At the DFT-HSE06 level, NiAlPSe in R3m (remark: doubtful: it relaxed to a cell whose proportions differ from the given one's by over 8%) shows a volume of 19 Å³ per atom.
At the MACE-MPA-0 (machine-learned potential) level, TlK₂AsCl₆ in R3 (biaxial ε∥ = -0.8%, (112̄0) plane) (remark: without LO-TO splitting) shows a top optical phonon of 249 cm⁻¹.
At the rMS-RPBEl level, Ga₅N₃P₂ in R3m shows a density of states within about 0.2 eV of the Fermi level of 0.045 states/eV per atom.
According to vdW-DF, Rb₃CsSe₂ in P4̄m2 has a hole mass (harmonic mean over directions) of 2.401 m_e.
According to DFT-r2SCAN, Sn₆SiC in P3m1 (biaxial ε∥ = +0.75%, (0001) plane) has a lattice constant a of 4.312 Å, a lattice constant c of 14.23 Å, a density of 5.451 g/cm³, a mean distance to the nearest neighbour of 2.531 Å, a shortest distance from C to its first shell of neighbours of 2.188 Å and a longest distance from C to its first shell of neighbours of 2.188 Å.
At the SCAN+rVV10 level, Mo₃C in Immm (remark: doubtful: it includes the strain energy of another functional's geometry) shows an energy of formation of 0.0 eV per atom.
According to DFT-PBEsol, Ag₂Au in C2/m ((001)-plane biaxial strain: -2.25%, cell clamped out of plane) has a density of states within about 0.2 eV of the Fermi level of 0.258 states/eV per atom, an energy relative to the unstrained cell of 17.03 meV/atom and a mean in-plane stress, positive in tension of -7.796 GPa.
At the DFT-HSE06 level, BiAgEu in P6₃mc shows a net moment of 2.3 μB per atom.